r2SCAN+rVV10 run on tetragonal LaCuOSe(100)/cubic GaSb(110) junction finished: work of separation (WoS) = 0.50 J m⁻², d_min (film–substrate) = 2.61 Å, interface dipole barrier = -0.88 eV
r2SCAN+rVV10 run on hexagonal MnAs(101̄0)/tetragonal Ga₂AsP(100) [zincblende (110)] junction (remark: this method failed a lab check: work of separation) finished: work of separation (WoS) = 1.54 J m⁻²
r2SCAN+rVV10 run on orthorhombic Y₄C₅(110)/cubic Mo₃Ge(100) junction finished: work of separation (WoS) = 2.82 J m⁻², d_min (film–substrate) = 1.99 Å, contact potential difference = -0.36 eV
r2SCAN+rVV10 run on monoclinic LaNbO₄(010)/orthorhombic Bi₂S₃(100) junction finished: work of separation (WoS) = 0.41 J m⁻², d_min (film–substrate) = 2.55 Å, interface dipole barrier = -0.11 eV
r2SCAN+rVV10 run on Pt(001) deposited on YF₃(010) (β-YF3 structure) (remark: this method failed a lab check: a work of adhesion's change between two substrates) finished: interfacial cleavage energy = 0.45 J m⁻², effective work of adhesion min(W_sep, 2γ_metal) = 0.45 J m⁻², contact angle = 145 deg
r2SCAN+rVV10 run on Pt(001) deposited on In₂O₃(0001) (corundum structure) (remark: this method failed a lab check: a work of adhesion's change between two substrates) finished: interfacial cleavage energy = 1.86 J m⁻², effective work of adhesion min(W_sep, 2γ_metal) = 1.86 J m⁻², contact angle = 105 deg
r2SCAN+rVV10 run on TiSi₂(001) (Fddd)/tetragonal Ga₂AsP(001) [zincblende (100)] junction (remark: this method failed a lab check: work of separation) finished: work of separation (WoS) = 1.58 J m⁻²
r2SCAN+rVV10 run on tetragonal SrMoO₄(001)/cubic SiGe(110) junction finished: work of separation (WoS) = 0.87 J m⁻², d_min (film–substrate) = 1.69 Å, interface dipole barrier = -1.17 eV